Q: What does DFT-r2SCAN give for TiAuZn₄ (P6/mmm)?
A: The bulk modulus B is 118 GPa.

Task: estimate the r2SCAN+rVV10 result for C₁₈H₁₇N₃O₂ (P1̄).
Answer: minimum C–H interatomic distance 1.08 Å, minimum O–N interatomic distance 1.23 Å, minimum C–N interatomic distance 1.28 Å and shortest C–C distance 1.38 Å

Q: What does DFT-r2SCAN give for V6IrSb (Pm-3)?
A: The rigidity modulus is 95.8 GPa, the Young's modulus E is 250 GPa, the Poisson's ratio (μ) is 0.30, the mass per unit volume is 9.08 g/cm^3, the bulk modulus of elasticity is 213 GPa and the universal anisotropic index is 0.25.

Q: What does r2SCAN+rVV10 shifted to the HSE06 gap give for Cs₂PaCl₆ (P3̄m1)?
A: The photon energy hν at the 1 per micron onset of direct absorption is 4.63 eV, the calculated offset of the absorption onset above the band gap is 1.24 eV, the photon energy hν at the 10 per micron onset of direct absorption is 6.68 eV, the optical absorption coefficient for vertical transitions at a wavelength of 589 nm is 0.00 per μm and the theoretical maximum power conversion efficiency of a 0.5 μm thick solar cell from direct absorption is 0.1 %.